Calculated properties

formula; symmetry; method; remark; conduction-band effective mass [m₀]
Sr2MnCdO2Se2; Cm; DFT (PBEsol); -; 0.24
triclinic Be₄Mg₂SeS₅; #1; DFT (PBEsol); -; 0.40
Ag2SiS3; Cmc21; r²SCAN+D3(BJ)-ATM; -; 0.25
monoclinic Y₃GdO₄F₄; #8; HSE06 hybrid DFT; doubtful; 1.24